Computed values

Crystal  Space group  experiment  Method  Calculated band gap [eV]
CsScHf3Te2S6  P-3m1  -  HSE06  1.19
triclinic MnAl₃₀GeO₄₈  P1  -  HSE06  4.26
Cu2MgHfO4  P2/m  -  HSE06  3.40
monoclinic ScHf₅O₁₁(OH)  P2₁/c  -  HSE06  5.59
ZnBeSe2  I-42d  -  r2SCAN  3.15
SrMn4(PO4)6  R-3  -  HSE06  3.26
trigonal TlBa₂RhNb₂O₉  P-3m1  -  r2SCAN  1.64
hexagonal BaSnO₃  P6₃/mmc  BaSnO3 (perovskite, Pm-3m): band gap 3.1 eV  HSE06  2.91